Simulation summary

In the lab, bulk NbRu3 (phase not stated) shows a band gap of 0 eV (a metal, no gap).
Task: estimate the HSE result for L12 NbRu$_{3}$ (311) (t$_{film}$ = 3.5 Å).
Answer: computed electronic band gap 0.00 eV

Q: What does r²SCAN50 give for SrYF5 in C2/m?
A: The computed electronic band gap is 12.21 eV.